DFT (r2SCAN) gives a dilute As impurity in TiTaC2 in P4/mmm a heat of solution of arsenic on the carbon sublattice of 1.95 eV, a ΔH_sol(As on C site) at saturation of 2.76 eV and a change in supercell volume on replacing one carbon atom with arsenic of 12.5 Å3. DFT (r2SCAN) predicts that a dilute As impurity in V8C7 in P4332 has a heat of solution of arsenic on the carbon sublattice of 3.72 eV, a ΔH_sol(As on C site) at saturation of 3.82 eV and a change in supercell volume on replacing one carbon atom with arsenic of 13.8 Å3.